When hexagonal CsKPdGe2 (No. 187) (biaxially strained by -1% in the (10-10) plane) is calculated with r2SCAN meta-GGA, the lowest optical phonon at the zone centre (negative if imaginary) is 11.03 cm⁻¹. We ran r2SCAN meta-GGA on In5N4P (R3m) (at 10 GPa) and found that its lowest optical phonon at the zone centre (negative if imaginary) is 28.43 cm⁻¹. We ran PET-MAD-S 1.6 (machine-learned potential) on V2Re (P-3m1) and found that its lowest optical phonon at the zone centre (negative if imaginary) is 192.4 cm⁻¹. We ran GGA-PBEsol on tetragonal Ca2MgNBi (No. 123) (using the Ca2MgNSb cell parameters) and found that its lowest optical phonon at the zone centre (negative if imaginary) is 90.43 cm⁻¹. When wurtzite ZnO (P63mc) (+1% uniaxial strain along [1-100], other dimensions held) is calculated with rigid-ion Morse (force field), the lowest optical phonon at the zone centre (negative if imaginary) is 111.8 cm⁻¹. We ran HSE06 hybrid DFT on orthorhombic Ga2AlNSb2 (No. 44) and found that its lowest optical phonon at the zone centre (negative if imaginary) is 50.66 cm⁻¹. We ran MACE-MPA-0 (machine-learned potential) on tetragonal Co2NiAl (No. 123) (pressure: 3 GPa) and found that its lowest optical phonon at the zone centre (negative if imaginary) is 146.0 cm⁻¹. We ran GGA-PBEsol on SC16 GaAs (+3% strain along [001], no Poisson relaxation) and found that its lowest optical phonon at the zone centre (negative if imaginary) is 59.83 cm⁻¹. When orthorhombic InVO4 (No. 63) (applied [010]–[001] shear of +2.25%) is calculated with r2SCAN meta-GGA, the lowest optical phonon at the zone centre (negative if imaginary) is 107.4 cm⁻¹. When monoclinic VTiSiGe3 (No. 5) is calculated with GGA-PBEsol, the lowest optical phonon at the zone centre (negative if imaginary) is 110.1 cm⁻¹, the electron-phonon coupling constant λ is 0.211 and the electrons' mean free path at 300 K is 12.30 nm. When Ti7Au (P4/mmm) is calculated with GGA-PBEsol, the lowest optical phonon at the zone centre (negative if imaginary) is -65.58 cm⁻¹. We ran r²SCAN+D3(BJ)-ATM on orthorhombic MgSnO3 (No. 62) and found that its lowest optical phonon at the zone centre (negative if imaginary) is -149.3 cm⁻¹, its mean electronic relative permittivity is 3.776 and its long-wavelength refractive index (mean over directions) is 1.943.